{"formula": "bixbyite In2O3", "sg": "Ia-3", "case": "N on O's site next to N on O's site, charge +3, spin 1/2, about C1 symmetry, nucleus: In with 5 O at 2.09 to 2.18 Å, 3.58 Å from the atom with the most spin", "xc": "r2SCAN on HSE06 geometries", "remark": "the isotropic part lacks core polarization", "isotropic part of the ¹¹⁵In hyperfine interaction [MHz]": 15.5, "¹¹⁵In dipolar hyperfine coupling T (A∥ = A_iso + 2T) [MHz]": 1.99}
{"formula": "monoclinic IGZO", "sg": "P2/m", "case": "W–vacancy defect pair (WIn–VIn), Ga and Zn ordered in rows, charge +1, spin 1/2, on the In site with 6 O at a mean 2.19 Å and the In site with 6 O at a mean 2.19 Å, about C1 symmetry, nucleus: In with 6 O at 2.09 to 2.28 Å, 2.23 Å from the atom with the most spin", "xc": "r2SCAN on HSE06 geometries", "remark": "the isotropic part lacks core polarization", "isotropic part of the ¹¹⁵In hyperfine interaction [MHz]": -78.0, "¹¹⁵In dipolar hyperfine coupling T (A∥ = A_iso + 2T) [MHz]": -2.41}